Simulation summary

At the DFT-PBEsol level, Ga7P4Sb3 (Cm) (Cm order with 57% unlike pairs) (remark: doubtful: it includes the strain energy of another functional's geometry) shows a total energy minus that of the Cm configuration in which 52% of pairs are unlike of -5.878 meV/atom.